| compound | space group | system | method | result |
|---|---|---|---|---|
| Au9Y | P4/m, No. 83 | - | r2SCAN | flat-surface solar absorptance 33 %; Q_LSP (−ε′/ε″) at 633 nm 0.75; optical reflectance for 633 nm light 67 %; visible light transmittance of a film 10 nm thick 32 % |
| MoPtSi | Pnma | - | r2SCAN | flat-surface solar absorptance 46 %; Q_LSP (−ε′/ε″) at 633 nm 0.00; optical reflectance for 633 nm light 55 %; visible light transmittance of a film 10 nm thick 19 % |
| SnGaBa | P3m1, No. 156 | - | r2SCAN+rVV10 | flat-surface solar absorptance 57 %; Q_LSP (−ε′/ε″) at 800 nm 0.00 |
| 2H-NbTe2 | P63/mmc | - | r2SCAN+rVV10 | flat-surface solar absorptance 62 %; a* minus b* in the CIE L*a*b* colour space -10 |
| In2Mg5BaTe | I4/mmm, No. 139 | - | r2SCAN+rVV10 | flat-surface solar absorptance 28 %; Q_LSP (−ε′/ε″) at 633 nm 0.74; optical reflectance for 633 nm light 75 %; visible light transmittance of a film 10 nm thick 18 %; polarization contrast in reflectance at 633 nm 3 points; ratio of the second-largest to the largest principal plasma energy 1 |
| Ir12Ba7B12 | R-3m, No. 166 | - | r2SCAN | flat-surface solar absorptance 59 %; Q_LSP (−ε′/ε″) at 800 nm 0.00; optical reflectance for 800 nm light 41 %; visible light transmittance of a film 10 nm thick 31 %; polarization contrast in reflectance at 800 nm 1 points; ratio of the second-largest to the largest principal plasma energy 0.96 |
| Cu2NaS2 | P-3m1, No. 164 | - | r2SCAN+rVV10 | flat-surface solar absorptance 59 %; Q_LSP (−ε′/ε″) at 1064 nm 2.22; optical reflectance for 1064 nm light 68 %; visible light transmittance of a film 10 nm thick 85 %; polarization contrast in reflectance at 1064 nm 41 points; ratio of the second-largest to the largest principal plasma energy 1 |
| SnIn4 | P3m1, No. 156 | - | r2SCAN+rVV10 | flat-surface solar absorptance 9 %; Q_LSP (−ε′/ε″) at 633 nm 2.86; optical reflectance for 633 nm light 91 %; visible light transmittance of a film 10 nm thick 13 %; polarization contrast in reflectance at 633 nm 1 points; imaginary part of the interband dielectric function averaged over 800–2500 nm 91.7 |
| SrSn2As2 | R-3m | wavelength: 633, thickness: 10 | PBE | flat-surface solar absorptance 50 %; T_vis (10 nm film) 17 %; spectral bandwidth of optical hyperbolicity 0.00 eV |
| Al5CuLi3 | P-3m1, No. 164 | - | r2SCAN | flat-surface solar absorptance 29 %; Q_LSP (−ε′/ε″) at 300 nm 1.20; optical reflectance for 300 nm light 67 %; visible light transmittance of a film 10 nm thick 14 %; polarization contrast in reflectance at 300 nm 4 points; ratio of the second-largest to the largest principal plasma energy 0.94 |
| Ru2SrSb2 | I4/mmm, No. 139 | - | r2SCAN | flat-surface solar absorptance 53 %; Q_LSP (−ε′/ε″) at 633 nm 0.00; optical reflectance for 633 nm light 46 %; visible light transmittance of a film 10 nm thick 30 %; polarization contrast in reflectance at 633 nm 9 points; imaginary part of the interband dielectric function averaged over 800–2500 nm 16.0 |
| Hf2V3Os | P63/mmc | - | r2SCAN | flat-surface solar absorptance 38 %; Q_LSP (−ε′/ε″) at 450 nm 0.06; optical reflectance for 450 nm light 55 %; polarization contrast in reflectance at 450 nm 7 points |
| WTaTe4 | P-6m2, No. 187 | - | r2SCAN | flat-surface solar absorptance 63 %; Q_LSP (−ε′/ε″) at 633 nm 0.00; optical reflectance for 633 nm light 39 %; visible light transmittance of a film 10 nm thick 34 % |
| CdPdMg | Pnma, No. 62 | - | r2SCAN | flat-surface solar absorptance 26 %; Q_LSP (−ε′/ε″) at 633 nm 1.69; optical reflectance for 633 nm light 79 %; visible light transmittance of a film 10 nm thick 42 % |
| Ga2Mg | P63/mmc, No. 194 | - | r2SCAN | flat-surface solar absorptance 35 %; Q_LSP (−ε′/ε″) at 633 nm 0.00; optical reflectance for 633 nm light 72 %; visible light transmittance of a film 10 nm thick 5 %; polarization contrast in reflectance at 633 nm 4 points; ratio of the second-largest to the largest principal plasma energy 1 |
| In5CoTh | P4/mmm, No. 123 | - | r2SCAN | flat-surface solar absorptance 37 %; Q_LSP (−ε′/ε″) at 250 nm 0.26; optical reflectance for 250 nm light 49 %; visible light transmittance of a film 10 nm thick 16 %; polarization contrast in reflectance at 250 nm 6 points; ratio of the second-largest to the largest principal plasma energy 0.98 |
| Pd2B | Pnnm | - | r2SCAN | flat-surface solar absorptance 46 %; Q_LSP (−ε′/ε″) at 633 nm 0.00; optical reflectance for 633 nm light 39 %; visible light transmittance of a film 10 nm thick 32 %; polarization contrast in reflectance at 633 nm 12 points; ratio of the second-largest to the largest principal plasma energy 0.85 |
| BiPt2Sb | P-6m2, No. 187 | - | r2SCAN | flat-surface solar absorptance 28 %; Q_LSP (−ε′/ε″) at 633 nm 0.77; optical reflectance for 633 nm light 71 %; visible light transmittance of a film 10 nm thick 24 % |
| AlBaSi3 | I4mm, No. 107 | - | r2SCAN | flat-surface solar absorptance 39 %; Q_LSP (−ε′/ε″) at 300 nm 0.75; optical reflectance for 300 nm light 64 %; visible light transmittance of a film 10 nm thick 22 %; polarization contrast in reflectance at 300 nm 14 points; ratio of the second-largest to the largest principal plasma energy 1 |
| Mg2Pt | Pnma | - | r2SCAN | flat-surface solar absorptance 25 %; Q_LSP (−ε′/ε″) at 633 nm 1.48; optical reflectance for 633 nm light 79 %; visible light transmittance of a film 10 nm thick 33 % |
| CdHgNa7 | F222, No. 22 | - | r2SCAN | flat-surface solar absorptance 15 %; Q_LSP (−ε′/ε″) at 555 nm 4.40; optical reflectance for 555 nm light 85 %; visible light transmittance of a film 10 nm thick 68 %; polarization contrast in reflectance at 555 nm 15 points; ratio of the second-largest to the largest principal plasma energy 0.61 |
| YZn5 | P6/mmm | - | r2SCAN | flat-surface solar absorptance 41 %; Q_LSP (−ε′/ε″) at 555 nm 0.00; optical reflectance for 555 nm light 55 %; visible light transmittance of a film 10 nm thick 19 %; polarization contrast in reflectance at 555 nm 6 points; ratio of the second-largest to the largest principal plasma energy 0.88 |
| Zn3Te | Pm-3m, No. 221 | - | r2SCAN+rVV10 | flat-surface solar absorptance 19 %; Q_LSP (−ε′/ε″) at 633 nm 1.59; optical reflectance for 633 nm light 81 %; visible light transmittance of a film 10 nm thick 23 %; polarization contrast in reflectance at 633 nm 0 points |
| Sc2YTe3 | P63/mmc, No. 194 | - | r2SCAN | flat-surface solar absorptance 48 %; Q_LSP (−ε′/ε″) at 633 nm 0.60; optical reflectance for 633 nm light 42 %; T_vis (10 nm film) 77 % |
| RhMgH | P4/mmm, No. 123 | - | r2SCAN+rVV10 | flat-surface solar absorptance 40 %; Q_LSP (−ε′/ε″) at 1064 nm 0.30; optical reflectance for 1064 nm light 65 %; visible light transmittance of a film 10 nm thick 32 %; polarization contrast in reflectance at 1064 nm 2 points |
| Sn4IrNa | I4/mcm, No. 140 | - | r2SCAN | flat-surface solar absorptance 47 %; Q_LSP (−ε′/ε″) at 633 nm 0.00; optical reflectance for 633 nm light 54 %; visible light transmittance of a film 10 nm thick 24 %; polarization contrast in reflectance at 633 nm 4 points; imaginary part of the interband dielectric function averaged over 800–2500 nm 28.1 |
| CaMgIn6 | Fm-3m | - | r2SCAN | flat-surface solar absorptance 13 %; Q_LSP (−ε′/ε″) at 532 nm 2.40; optical reflectance for 532 nm light 86 %; visible light transmittance of a film 10 nm thick 20 %; polarization contrast in reflectance at 532 nm 0 points |
| Zr4P3Te | P63/mmc, No. 194 | - | r2SCAN | flat-surface solar absorptance 42 %; Q_LSP (−ε′/ε″) at 633 nm 0.36; optical reflectance for 633 nm light 61 %; polarization contrast in reflectance at 633 nm 6 points; ratio of the second-largest to the largest principal plasma energy 1 |
| Cd2Mg2Ba | P4/nmm, No. 129 | - | r2SCAN | flat-surface solar absorptance 31 %; Q_LSP (−ε′/ε″) at 532 nm 0.50; optical reflectance for 532 nm light 53 %; visible light transmittance of a film 10 nm thick 42 % |
| Sn4Ba | P6/mmm, No. 191 | - | r2SCAN | flat-surface solar absorptance 30 %; Q_LSP (−ε′/ε″) at 532 nm 0.60; optical reflectance for 532 nm light 69 %; visible light transmittance of a film 10 nm thick 21 %; polarization contrast in reflectance at 532 nm 21 points; ratio of the second-largest to the largest principal plasma energy 1 |
| Ni4YB | P6/mmm, No. 191 | - | r2SCAN+rVV10 | flat-surface solar absorptance 37 %; Q_LSP (−ε′/ε″) at 633 nm 0.24; optical reflectance for 633 nm light 63 % |
| NiAs-type CuSn | P63/mmc | - | r2SCAN | flat-surface solar absorptance 20 %; Q_LSP (−ε′/ε″) at 633 nm 1.13; optical reflectance for 633 nm light 81 %; T_vis (10 nm film) 16 % |